Calculated properties

- TiRu2Pt2Al3 (P4mm), Mn substituting for Ru (next to 4 Al, 1 Pt, 5 Ru and 4 Ti), 1 in 8: HSEsol electronic DOS in a window of about ±0.4 eV centered on the Fermi energy 0.203 states/eV per atom
- MgHf$_2$C (P6$_3$/mmc), Cd$_{Mg}$, 1 in every 8 substituted: DFT (LDA) electronic DOS in a window of about ±0.4 eV centered on the Fermi energy 0.656 states/eV per atom
- Sc$_6$Ga$_2$O (Fm$\bar{3}$m), V$_{O}$ (q = 0), 36-atom supercell: r2SCAN+D3(BJ) electronic DOS in a window of about ±0.4 eV centered on the Fermi energy 0.981 states/eV per atom
- Nb4Ru5Zn (P4/mmm), neutral Nb-on-Ru antisite (next to 8 Nb and 6 Ru), 40-atom cell: DFT-r2SCAN electronic DOS in a window of about ±0.4 eV centered on the Fermi energy 0.793 states/eV per atom
- Ga$_6$Al$_2$N$_5$P$_3$ (Cm), Sn$_{P}$ (site 3 of 3), 1 in every 6 substituted: vdW-DF-cx electronic DOS in a window of about ±0.4 eV centered on the Fermi energy 0.080 states/eV per atom
- W$_7$Mo$_5$ (Cmmm): HISS electronic DOS in a window of about ±0.4 eV centered on the Fermi energy 0.344 states/eV per atom
- Fe$_2$CoPt$_2$Ni$_3$ (P4mm), Ni$_{Fe}$ (q = 0) (next to 4 Co, 4 Ni and 4 Pt), 32-atom supercell: DFT-PBEsol electronic DOS in a window of about ±0.4 eV centered on the Fermi energy 0.978 states/eV per atom, spin polarisation near the Fermi level -52.20 %, total spin moment per cell 38.29 μB, largest single-site spin moment (m$_{max}$) 2.981 μB
- WMoSTe$_3$ (Pm), V$_{Mo}$ (q = 0) (8-fold site), 24-atom supercell: SG4 electronic DOS in a window of about ±0.4 eV centered on the Fermi energy 0.478 states/eV per atom
- NiCo2Se4 (I41/amd), S substituting for Se, 1 in 16: r2SCAN+rVV10+SOC electronic DOS in a window of about ±0.4 eV centered on the Fermi energy 0.526 states/eV per atom
- Ni$_2$CuAl$_2$ (R3m), V$_{Cu}$ (q = 0), 35-atom supercell: DFT-HSE06 electronic DOS in a window of about ±0.4 eV centered on the Fermi energy 0.333 states/eV per atom
- Nb$_2$Te$_3$ (P2$_1$/m): mBEEF electronic DOS in a window of about ±0.4 eV centered on the Fermi energy 0.485 states/eV per atom
- IrIn$_2$ (Fm$\bar{3}$m), In$_{i}$ (q = 0), 24-atom supercell: DFT-r2SCAN electronic DOS in a window of about ±0.4 eV centered on the Fermi energy 0.390 states/eV per atom
- CoNi$_3$Cu$_3$ (R3m), Ag$_{Cu}$ (next to 9 Cu and 3 Ni), dopant: Ag, 16.7%: DFT-r2SCAN electronic DOS in a window of about ±0.4 eV centered on the Fermi energy 0.791 states/eV per atom, spin polarisation near the Fermi level -63.97 %, total spin moment per cell 8.073 μB, largest single-site spin moment (m$_{max}$) 1.985 μB
- Ti$_2$MoAlC$_2$ (P6$_3$mc), In$_{Al}$, 1 in every 8 substituted: DFT-r2SCAN electronic DOS in a window of about ±0.4 eV centered on the Fermi energy 0.340 states/eV per atom
- A15 Ta$_3$Au, Mn$_{Ta}$, 1 in every 24 substituted: DFT-PBEsol electronic DOS in a window of about ±0.4 eV centered on the Fermi energy 1.067 states/eV per atom, spin polarisation near the Fermi level -3.18 %, total spin moment per cell 2.966 μB, largest single-site spin moment (m$_{max}$) 2.386 μB
- SrPd4In (F-43m): WC electronic DOS in a window of about ±0.4 eV centered on the Fermi energy 0.457 states/eV per atom